DFT results

In4AlP3Sb2 (space group Imm2), at 2 GPa / DFT-HSE06 / minimum optical phonon frequency ω_min at the Γ point (imaginary modes negative): 34.23 1/cm
LiCaZrAu (space group F-43m) / DFT-r2SCAN / formation enthalpy: -0.18 eV per atom
Mg5S3Se2 (space group Cm), +2.4% biaxial strain in the (001) plane / DFT-r2SCAN / total (electronic + ionic) dielectric constant: 6.6
W2MoGeC4 (space group P3m1) / DFT-HSE06 / electronic density of states near the Fermi level (within about 0.2 eV): 0.341 states/eV per atom
Ba3Lu2O6 (space group I4/mmm) / r2SCAN+D3(BJ)-ATM / total (electronic + ionic) dielectric constant: 21.9
PdPtH6 (space group R-3) / PET-MAD-S 1.6 (machine-learned potential) / single-crystal elastic constant C44: 12.82 GPa / polycrystalline Poisson's ratio ν (Hill average): 0.349 / isotropic aggregate VP: 2.921 km s⁻¹ / transverse elastic wave velocity in the polycrystal: 1.406 km s⁻¹ / elastic Debye temperature θD: 231.7 K
SiO2 (space group P21/c), +1.5% biaxial strain in the (100) plane, other dimensions held / DFT-PBEsol / energy relative to the unstrained structure: -0.477 meV/atom / direction-averaged in-plane stress σip (positive for tension): 0.875 GPa
TaWN (space group P4/nmm) / PET-OMAD-S (machine-learned potential) / minimum optical phonon frequency ω_min at the Γ point (imaginary modes negative): 107.5 1/cm